Calculated properties

Task: estimate the PBEsol0 result for Sc₂GaN₃ [P3̄m1, #164] (ε_biax = +2.4% in the (0001) plane, all other strains zero).
Answer: calculated minimum direct energy gap 3.911 eV

Task: estimate the RPBE result for B2NP [P-4m2] (remark: without LO-TO splitting).
Answer: ω_max(Γ) 912 cm⁻¹

Task: estimate the r2SCAN+rVV10 result for calcite-type GaBO3 [R-3c].
Answer: calculated minimum direct energy gap 5.105 eV

Task: estimate the optB88-vdW result for ZrTa2N3 [C2/m] (at 10 GPa).
Answer: density of states N(E) averaged over approximately E_F ± 0.4 eV 0.375 states/eV per atom

Q: What does PBE+U give for Rb₄EuMg₃F₁₂ [R3̄m, #166]?
A: The lattice parameter along the a axis is 6.205 angstrom and the unit-cell edge length c is 31.32 angstrom.

Task: estimate the DFT (PBEsol) result for Ba₂ZrTiO₆ [Fm3̄m, #225] (ε_biax = +1.6% in the (110) plane, all other strains zero).
Answer: mean nearest-neighbour distance 2.187 angstrom, shortest O–neighbor distance in the first coordination shell 1.993 angstrom and maximum distance from O to its first-shell neighbors 2.125 angstrom

Task: estimate the DFT (PBEsol) result for ZrNiSi₂ [Pmm2, #25].
Answer: density of states N(E) averaged over approximately E_F ± 0.4 eV 0.412 states/eV per atom

Task: estimate the DFT (PBE) result for Sc₂Al₃BN₆ [Cm, #8].
Answer: hole eff. mass (directional harmonic avg.) 2.644 mₑ